Compound	Case	Functional	Remark	r(O-Si) [Å]	Interatomic distance of the O-Al bond (substrate to adsorbate) [Å]
amorphous SiO2 bearing 4.1 OH groups per square nanometer	surface O atom (bonded to Si, and to Al of the adsorbate; 0.4 Å below the adsorbate-free surface's top heavy atom) beside reacted Al(NMe2)3 (turned into C6H20AlN3 (with H2 from the slab, on O)), coverage 0.69 × 10¹⁴ cm⁻²	r²SCAN+rVV10	one small patch, and a learned potential made the glass; the surface is metastable, as it has a lower form; other products may be lower	1.59	1.71